With PBE+D3(BJ), we obtain for a sheet of 3R-WS2 in R3m (2 layers) a mean electron mass of 0.65 electron masses.
Calculations on Ba4 O12 Ti3 Zr1 in Im-3m with PBE yield a calculated band gap of 2.08 eV.
Calculations on Bi substituting for Cd (site 2 of 2) in MgCd2ZnSe4 in P1 (1 in 8) with HSE06 (remark: doubtful) yield a net spin moment of the cell of 1 μB.
With rev-vdW-DF2, we obtain for Ta1 Ti1 in Pm-3m a density of states within about 0.2 eV of the Fermi level of 2.057 states/eV per atom and a mean Fermi velocity of 3.628 10⁵ m/s.
Calculations on a freestanding sheet of Cl1 O1 V1 in Pmmn (1 layer) with LDA yield a density of states within about 0.2 eV of the Fermi level of 0.965 states/eV per atom, a spin polarisation near the Fermi level of 100 % and a largest spin moment on one atom of 2.104 μB.
Calculations on a neutral Se-on-Ge antisite in a sheet of GeSe2 (36-atom cell) with HSE06 yield a calculated widest gap near the Fermi level of 1.402 eV and a calculated gap between filled and empty levels of 1.402 eV.
Calculations on a freestanding sheet of Bi1 I2 Sb1 Se2 in Pmc2_1 (2 layers) with LDA yield an electron affinity of 4.68 eV.
With PBE+D3(BJ), we obtain for the (001) surface of GeO2 in I41/amd (11.4 Å film) a work function of 6.62 eV. In the lab, GeO2 (rutile, P42/mnm) shows a work function of 5.5 eV.
Calculations on the (10-10) surface of WAs in P63mc (7.9 Å film) with LDA yield a work function of 4.70 eV.
With LDA, we obtain for the Ag2 Hg1 Si1 Te4(100) surface in I-42m (12.4 Å film) an ionization potential of 5.56 eV.
Calculations on a freestanding sheet of Bi4 Ge1 Sn1 Te8 in C2/m (2 layers) with rev-vdW-DF2 yield a mean electron mass of 0.10 electron masses.
With PBEsol, we obtain for the MnP-type NiGe(100) surface (10.6 Å film) a density of states within about 0.2 eV of the Fermi level of 0.443 states/eV per atom.